Computed values

Crystal; System; Theory; Remark; Average chain tilt angle with respect to the surface normal [deg]
4H-SiC(0001), with one OH on each top Si atom; ordered monolayer of the silanetriol C4H12O3Si (O-H* + R-Si(OH)3 → O-Si(OH)2R* + H2O, R = butyl), 4.88 molecules per nm², 2 per cell; rev-vdW-DF2; "this kind of calculation missed its lab check; on the hexagonally stacked one of this polytype's two terraces; such tilts were far too large; the silanes aren't cross-linked"; 11.5